First-principles data

Task: estimate the HSE06@PBE result for ilmenite LiNbO3(0001) surface (thickness t = 18.9 Å).
Answer: calculated electronic band gap 5.9 eV
As measured, bulk LiNbO3 (trigonal, R3c) has a band gap of 4.2 eV (single crystal).

Task: estimate the PBEsol result for CoNiSi4 (R-3m, no. 166).
Answer: lattice parameter along the a axis 3.768 Å, c-axis length 18.51 Å, ρ 5.032 g cm⁻³, mean distance to the closest neighbouring atom 2.291 Å and minimum interatomic distance 2.276 Å

Q: What does LDA give for CaCN2 (R-3m, no. 166)?
A: The calculated electronic band gap is 3.3 eV.

Q: What does LDA give for a sheet of TiSnSe4 (P21/m) (1 layer) (remark: doubtful: it includes the strain energy of another functional's geometry)?
A: The formation energy from the elements is -0.6 eV atom⁻¹.